DFT results

At the SevenNet-0 (machine-learned potential) level, HfNbN2 (P-6m2, #187) shows an arithmetic mean of the Voigt and Reuss shear moduli of 95.70 GPa, an E_Hill of 258.8 GPa, a second-order elastic constant C11 of 368.6 GPa, a second-order elastic constant C12 of 231.4 GPa, a second-order elastic constant C13 of 231.6 GPa and a second-order elastic constant C33 of 541.4 GPa. According to SevenNet-l3i5 (machine-learned potential), Sn5Ge4C (R3m, #160) has an arithmetic mean of the Voigt and Reuss shear moduli of 17.83 GPa, an E_Hill of 48.63 GPa, a second-order elastic constant C11 of 80.27 GPa, a second-order elastic constant C12 of 46.27 GPa, a second-order elastic constant C13 of 46.00 GPa and a second-order elastic constant C33 of 102.1 GPa.